Computed values

Sn3Hf5Se in P63/mcm | DFT (r2SCAN) | mean net atomic charge of Hf from Bader analysis: 1.19 e | mean net atomic charge of Sn from Bader analysis: -1.54 e | mean net atomic charge of Se from Bader analysis: -1.34 e
PtNb4Ta5 in P4/mmm | DFT (r2SCAN) | volume-normalized absorption cross section of a small nanosphere in water (400–700 nm): 16 μm²/μm³ | volume-normalized absorption cross section of a small nanosphere in water (700–1350 nm): 3.5 μm²/μm³
CaZnP2O7 in P21/c | DFT (r2SCAN) | hole effective mass along b: 5.6 m₀ | effective mass of holes at 22° to the a-axis: 12 m₀ | hole mass along an axis tilted 21° from [101]: 37 m₀
Sc3AgRb2F12 in R-3m | DFT (r2SCAN) | mean Bader basin volume V_Bader of Rb: 30.5 Å³ | mean Bader basin volume V_Bader of Ag: 20.1 Å³ | mean Bader basin volume V_Bader of Sc: 8.0 Å³ | mean Bader basin volume V_Bader of F: 16.7 Å³